Computed values

monoclinic HfO$_2$ (P2$_1$/c), $\mathrm{Li_{i}}$, total magnetization (μB): 0 for q = +1, 1 for q = 0 by DD-r2SCAN + one-dimensional multiphonon theory with HSE06 coupling (remark: one charge is never the lowest (negative U); from an extrapolated curve; near or past the s-wave limit, so it only shows fast capture; such values missed their lab check badly, and real capture can be far faster) -> σ$_n$ (direct multiphonon, 300 K, q = +1) 9.1e-13 cm²